{"formula": "the reaction O2* → 2 O* on Ir(111) precovered with 1.9 acac per nm²", "case": "1.61 nm² cell, acac: acetylacetonate", "xc": "rev-vdW-DF2", "remark": "this method missed its lab check on clean surfaces' barriers; the barrier may be too high, as the path starts above the reactants' lowest state", "reverse activation barrier from the separately adsorbed products [eV]": 2.44}
{"formula": "tetragonal CuAl₂", "sg": "#140", "case": "Ge_Al center, rich limits set by the pure elements or spontaneous vacancies, ignoring other compounds", "xc": "optB86b-vdW on r2SCAN geometries", "remark": "not checked against measurements", "solution energy (Cu-rich, Ge from bulk Ge) [eV]": 0.09, "solution energy (Al-rich, Ge from bulk Ge) [eV]": 0.33}
{"formula": "InP", "case": "Au_In center, net spin 1 μB at charge -1 and 0 μB at charge -2", "xc": "HSE06 + one-dimensional multiphonon theory", "remark": "other routes probably dominate; such values missed their lab check badly, and real capture can be far faster", "direct multiphonon capture cross-section at 300 K (electron capture at charge -1) [cm²]": 9.8e-20, "direct multiphonon capture cross-section at 150 K (electron capture at charge -1) [cm²]": 2.5e-21, "direct multiphonon capture cross-section at 450 K (electron capture at charge -1) [cm²]": 7.4e-19, "direct multiphonon capture coefficient at 300 K (electron capture at charge -1) [cm³/s]": 4e-12, "activation energy of the capture cross-section near 300 K (electron capture at charge -1) [eV]": 0.14}
{"formula": "AlN", "case": "V_Al-V_N, charge -1, spin 1/2, about Cs symmetry, nucleus: N with 4 Al at 1.84 to 1.93 Å, 3.13 Å from the atom with the most spin, mean of 2 alike", "xc": "HSE06 hybrid DFT", "isotropic ¹⁴N hyperfine coupling a [MHz]": 6.16, "axial ¹⁴N hyperfine coupling b (A∥ = a + 2b) [MHz]": 1.55, "quadrupole coupling eQVzz/h of ¹⁴N [MHz]": 0.45, "field-gradient asymmetry η": 0.43, "net spin on the atom (in its Voronoi cell) [electrons]": 0.030, "net s spin on the atom (in its PAW sphere) [electrons]": 0.002}